First-principles data

[DFT-r2SCAN] (10-10)-oriented Li4BaBi2 surface [R-3m], 4.2-Å-thick slab (remark: doubtful: the cells may differ in a second way, such as a distortion that only some of them made, so their differences needn't come from the stated change): surface energy per unit area = 0.62 J m-2
[DFT-r2SCAN] (10-10)-oriented In2S3 surface [R-3c], 3.8-Å-thick slab: surface energy per unit area = 0.23 J m-2
[BEEF-vdW] Ti8Zn [I4/mmm], (001) surface, 3.9 Å film (remark: doubtful: it includes the strain energy of another functional's geometry): surface energy per unit area = 1.63 J m-2
[DFT-HSE06] (110)-oriented Mg3HfNi4 surface [P4/mmm], 4.3-Å-thick slab (remark: doubtful: it includes the strain energy of another functional's geometry): surface energy per unit area = 1.28 J m-2